Simulation summary

Cd on Hf's site in HfZrO4 [P21] (an ordered alloy, with the pure elements as reservoirs) was studied in r2SCAN with HSE06 band edges (remark: not checked against measurements), where its formation energy with Fermi level in mid gap equals 7.70 eV and its most stable charge with Fermi level in mid gap equals -2 e.

Within HSE06, Fe on Y's site in cubic Y2O3 [Ia-3] (on the 8a site with 6 O neighbours at a mean 2.28 Å, with the pure elements as reservoirs) (remark: a hybrid suits this metal reservoir poorly; not checked against measurements) is found to have a formation energy with Fermi level in mid gap of 5.92 eV, a most stable charge with Fermi level in mid gap of 0.00 e, a formation energy with Fermi level at valence band top (charge +2) of 4.40 eV, a formation energy with Fermi level at valence band top (charge +1) of 5.01 eV, a formation energy with Fermi level at valence band top (charge 0) of 5.92 eV and a formation energy with Fermi level at valence band top (charge -1) of 9.22 eV.

Within rev-vdW-DF2 with HSE06 band edges, a Sb(Al) center in cubic Ga7AlAs8 [F-43m] (ordered alloy, chemical potentials referenced to the elemental phases) (remark: not checked against measurements) is found to have a formation energy with Fermi level in mid gap of 2.72 eV and a most stable charge with Fermi level in mid gap of 1 e.

Within r2SCAN with HSE06 band edges, a Zr(La) center in rhombohedral perovskite lanthanum aluminate (Δμi = 0 for all elements, relative to the elemental phases) (remark: not checked against measurements) is found to have a formation energy with Fermi level in mid gap of 1.70 eV and a most stable charge with Fermi level in mid gap of 1 e.

Within rev-vdW-DF2 with HSE06 band edges, a Pt(i) center in cubic Al4Sb3As [P-43m] (ordered alloy, chemical potentials referenced to the elemental phases) (remark: a lower state may be missing; not checked against measurements) is found to have a formation energy with Fermi level in mid gap of 0.82 eV and a most stable charge with Fermi level in mid gap of 0.00 e.

Within r2SCAN with HSE06 band edges, a Ni(Ce) center in ceria (CeO2) [Fm-3m] (Δμi = 0 for all elements, relative to the elemental phases) (remark: not checked against measurements) is found to have a formation energy with Fermi level in mid gap of 10.79 eV and a most stable charge with Fermi level in mid gap of -1 e.

A W(Si) center in tetragonal zirconium silicate (ZrSiO4) [I41/amd] (optimal growth conditions for doping, W at -0.04 eV and Si at -3.04 eV on a chemical-potential scale where the pure elements are 0) was studied in r2SCAN with HSE06 band edges (remark: not checked against measurements), where its formation energy with Fermi level in mid gap equals 1.71 eV.

Within r2SCAN with HSE06 band edges, a Zn(i) center in cubic Ga3AlP4 [P-43m] (ordered alloy, chemical potentials referenced to the elemental phases) (remark: a lower state may be missing; not checked against measurements) is found to have a formation energy with Fermi level in mid gap of 2.62 eV and a most stable charge with Fermi level in mid gap of 2 e.

A Be(Zn) center in zinc-blende ZnS (Δμi = 0 for all elements, relative to the elemental phases) was studied in rev-vdW-DF2 with HSE06 band edges (remark: not checked against measurements), where its formation energy with Fermi level in mid gap equals -0.48 eV and its most stable charge with Fermi level in mid gap equals 0.00 e.

Re incorporated on the Sn sublattice in ordered inverse spinel zinc orthostannate [P4₁22, No. 91] (Δμi = 0 for all elements, relative to the elemental phases) was studied in HSE06 (remark: a hybrid suits this metal reservoir poorly; not checked against measurements), where its formation energy with Fermi level in mid gap equals 0.35 eV, its most stable charge with Fermi level in mid gap equals 2 e, its formation energy with Fermi level at valence band top (charge +3) equals -3.98 eV, its formation energy with Fermi level at valence band top (charge +2) equals -2.96 eV, its formation energy with Fermi level at valence band top (charge +1) equals -1.27 eV and its formation energy with Fermi level at valence band top (charge 0) equals 1.16 eV.

A Be(Zn) center in zinc telluride (ZnTe) (Δμi = 0 for all elements, relative to the elemental phases) was studied in HSE06 (remark: not checked against measurements), where its formation energy with Fermi level in mid gap equals 0.28 eV, its most stable charge with Fermi level in mid gap equals 0.00 e and its formation energy with Fermi level at valence band top (charge 0) equals 0.28 eV.

A Pd(i) center in C40 molybdenum disilicide (Δμi = 0 for all elements, relative to the elemental phases) was studied in r2SCAN with HSE06 band edges (remark: an unsure finite-size correction; a lower state may be missing; not checked against measurements), where its formation energy with Fermi level in mid gap equals 4.31 eV and its most stable charge with Fermi level in mid gap equals 0.00 e.

An Ag(Te) center in α-tellurium dioxide [P41212] (Δμi = 0 for all elements, relative to the elemental phases) was studied in HSE06 (remark: not checked against measurements), where its formation energy with Fermi level in mid gap equals 2.60 eV, its most stable charge with Fermi level in mid gap equals -3 e, its formation energy with Fermi level at valence band top (charge +1) equals 3.42 eV, its formation energy with Fermi level at valence band top (charge -2) equals 6.99 eV and its formation energy with Fermi level at valence band top (charge -3) equals 8.90 eV.

A Na(Mo) center in hexagonal molybdenum ditelluride (Δμi = 0 for all elements, relative to the elemental phases) was studied in rev-vdW-DF2 with HSE06 band edges (remark: not checked against measurements), where its formation energy with Fermi level in mid gap equals 2.94 eV and its most stable charge with Fermi level in mid gap equals -2 e.

Within HSE06, a Sr(Zn) center in cubic MgZn7Se8 [F-43m] (ordered alloy, Wyckoff position 4b coordinated by 4 Se atoms at 2.47 Å on average, using elemental reservoirs) (remark: not checked against measurements) is found to have a formation energy with Fermi level in mid gap of -1.13 eV, a most stable charge with Fermi level in mid gap of 0.00 e and a formation energy with Fermi level at valence band top (charge 0) of -1.13 eV.

An Er(As) center in monoclinic arsenic triselenide (As2Se3) [C2/m] (4i lattice site bonded to 6 Se, mean bond length 2.68 Å, formation energies referenced to the elements in their standard phases) was studied in rev-vdW-DF2 with HSE06 band edges (remark: the guest's 4f shell is frozen; not checked against measurements), where its formation energy with Fermi level in mid gap equals -4.00 eV and its most stable charge with Fermi level in mid gap equals 0.00 e.